Task: estimate the G0W0@r2SCAN result for Ti₄Rh₃ in I4/mmm.
Answer: lifetime of electrons at 2 eV by G0W0 2.24 fs, inelastic mean free path of electrons at 2 eV by G0W0 0.6 nm, inelastic mean free path of electrons at 5 eV by G0W0 0.7 nm, lifetime of holes at 2 eV by G0W0 6.6 fs and inelastic mean free path of holes at 2 eV by G0W0 2.7 nm

Q: What does DFT (r2SCAN) give for the (001) surface plane of ScTaGe in P4/nmm?
A: The work function is 2.6 eV.